When CrFe11Si4 (space group R-3m) is calculated with DFT-r2SCAN, the shear modulus is 73.9 GPa, the Young's modulus is 196 GPa, the Poisson ratio is 0.33, the density is 7.28 g/cm³, the hydrostatic bulk modulus is 187 GPa and the universal anisotropy index is 3.8.
We ran DFT-r2SCAN on Hf2ZrGeO8 (space group I-42m, no. 121) and found that its shear modulus is 44.8 GPa, its Young's modulus is 126 GPa, its Poisson ratio is 0.41, its density is 8.26 g/cm³, its hydrostatic bulk modulus is 221 GPa and its universal anisotropy index is 10.
When YScCuGa (space group F-43m, no. 216) is calculated with DFT-r2SCAN, the shear modulus is 40.2 GPa, the Young's modulus is 104 GPa, the Poisson ratio is 0.29, the density is 5.56 g/cm³, the hydrostatic bulk modulus is 81.6 GPa and the universal anisotropy index is 0.08.
When TaNiP8 (space group P-31c, no. 163) is calculated with DFT-r2SCAN, the shear modulus is 98.4 GPa, the Young's modulus is 239 GPa, the Poisson ratio is 0.21, the density is 5.32 g/cm³, the hydrostatic bulk modulus is 138 GPa and the universal anisotropy index is 0.14.
When Ti2FePdSb2 (space group I-42d, no. 122) is calculated with DFT-r2SCAN, the shear modulus is 61.6 GPa, the Young's modulus is 155 GPa, the Poisson ratio is 0.26, the density is 7.57 g/cm³, the hydrostatic bulk modulus is 106 GPa and the universal anisotropy index is 0.02.
We ran DFT-r2SCAN on Y2NiIrAl4 (space group Amm2, no. 38) and found that its shear modulus is 56.8 GPa, its Young's modulus is 143 GPa, its Poisson ratio is 0.26, its density is 6.06 g/cm³, its hydrostatic bulk modulus is 98.8 GPa and its universal anisotropy index is 0.60.
We ran DFT-r2SCAN on NASICON-type AgSn2(PO4)3 and found that its shear modulus is 57.1 GPa, its Young's modulus is 151 GPa, its Poisson ratio is 0.32, its density is 4.28 g/cm³, its hydrostatic bulk modulus is 137 GPa and its universal anisotropy index is 0.14.
Experimentally, SiS (phase not stated) has a density of 1.853 g/cm³ (288 K). We ran r2SCAN+rVV10 on SiS (space group Cmc21, no. 36) and found that its shear modulus is 22.4 GPa, its Young's modulus is 54.1 GPa, its Poisson ratio is 0.21, its density is 2.26 g/cm³, its hydrostatic bulk modulus is 22.4 GPa and its universal anisotropy index is 4.1.